ordered ZnS0.2Te0.1Se0.7 [P1, No. 1], closely spaced dopants by r2SCAN+SOC (remark: doubtful: it includes the strain energy of another functional's geometry) → pair binding energy (negative = bound) -0.006 eV
Na4Ca2Ge2ICl11 [P1], far pair by LDA (remark: doubtful: it includes the strain energy of another functional's geometry) → pair binding energy (negative = bound) 0.168 eV